1. VGaSn [Pnma]: r²SCAN 3d orbital population per V atom (occupied states) 4.0, band center ε_3d − EF of occupied V states -1.65 eV, 4s orbital population per Ga atom (occupied states) 1.1, band center ε_4s − EF of occupied Ga states -6.99 eV, 4p orbital population per Ga atom (occupied states) 2.3, band center ε_4p − EF of occupied Ga states -3.86 eV
2. tetragonal Pd₂TiIn [P4/mmm]: r²SCAN interband part of Im ε(ω) at a photon energy of 3 eV 12, interband part of Im ε(ω) at a photon energy of 5 eV 12